DFT results

compound & space group & system & functional & remark & result \\
\hline
ZrTiN₂ & R3̄m, rhombohedral & - & DFT-r2SCAN & - & density of states within about 0.4 eV of the Fermi level 0.361 states/eV per atom \\
Sr₃CdIn₂Al₆Sb₃ & P31m, trigonal & - & PBE+rVV10L & - & density of states within about 0.4 eV of the Fermi level 0.317 states/eV per atom \\
TiSSe & P3m1, trigonal & - & PBE+D3(BJ) & - & density of states within about 0.4 eV of the Fermi level 0.272 states/eV per atom \\
NiMg & Pm3̄m, cubic & Au atom occupying a Ni lattice site (Au_Ni), 1 in 16 & WC & - & density of states within about 0.4 eV of the Fermi level 0.493 states/eV per atom \\
SnGe₃ & P6₃mc, hexagonal & - & rSCAN & - & density of states within about 0.4 eV of the Fermi level 0.060 states/eV per atom \\
Ti₂WAl₉ & P4/mmm, tetragonal & - & DFT-r2SCAN & - & density of states within about 0.4 eV of the Fermi level 0.551 states/eV per atom \\
TiN & - & - & DFT-PBE & - & density of states within about 0.4 eV of the Fermi level 0.399 states/eV per atom \\
TiMoS₄ & P6̄m2, hexagonal & Al atom occupying a Ti lattice site (Al_Ti), 1 in 4 & GFN1-xTB (tight binding) & doubtful: it relaxed to a cell whose proportions differ from the given one's by over 8% & density of states within about 0.4 eV of the Fermi level 0.406 states/eV per atom \\
ZrSe & P6₃/mmc, hexagonal & Hf atom occupying a Zr lattice site (Hf_Zr), 1 in 18 & DFT-PBE & - & density of states within about 0.4 eV of the Fermi level 0.413 states/eV per atom \\
ZrTiTe₄ & P2/m, monoclinic & Hf atom occupying a Ti lattice site (Hf_Ti), 1 in 4 & PBE+D3(BJ) & - & density of states within about 0.4 eV of the Fermi level 0.411 states/eV per atom \\
HfCoNiSi₂ & I4̄m2, tetragonal & Au atom occupying a Co lattice site (Au_Co), 11.1% Au & DFT-PBEsol & - & density of states within about 0.4 eV of the Fermi level 0.616 states/eV per atom; spin polarisation near the Fermi level -1.66 %; largest spin moment on one atom 0.413 μB \\
LaAgSb₂ & P4/nmm, tetragonal & Bi atom occupying a Sb lattice site (Bi_Sb) (4-fold site), 25% Bi & DFT-PBEsol & - & density of states within about 0.4 eV of the Fermi level 0.318 states/eV per atom \\
Ti4AlCN2 & P3m1 & Mn substituting for Ti (site 6 of 8), 12.5% Mn & AM05 & doubtful & density of states within about 0.4 eV of the Fermi level 0.495 states/eV per atom \\
FeRu₃ & Pm3̄m, cubic & - & DFT-PBEsol & - & density of states within about 0.4 eV of the Fermi level 1.157 states/eV per atom; spin polarisation near the Fermi level -11.78 %; shear modulus (Hill average) 181.5 GPa; Young's modulus (Hill average) 452.1 GPa; highest zone-centre vibration of the computed cell 183.0 cm⁻¹; largest spin moment on one atom 1.316 μB \\
Sn₄S₅Te₃ & Cm, monoclinic & - & DFT-PBE & - & density of states within about 0.4 eV of the Fermi level 0.186 states/eV per atom \\
NbWMo2S8 & Pmm2 & neutral H interstitial, 24-atom cell & GFN1-xTB (tight binding) & - & density of states within about 0.4 eV of the Fermi level 0.287 states/eV per atom \\